At the r2SCAN+rVV10 level, a top Mg atom (originally bonded to 5 O) carrying 2 Cl and 2 PMe3 (the surface has 2 H on its O atoms) on bare (100) facet of MgO (1.41 nm² surface cell) (remark: a state may be metastable) shows a q_Bader(Mg) of 1.71 e, a summed ligand Bader charge of -1.81 e, a distance the Mg atom is displaced outwards of 2.15 angstrom, a length of the shortest bond between Mg and a surface atom of 1.93 angstrom and a number of surface atoms still bonded to the Mg atom of 1.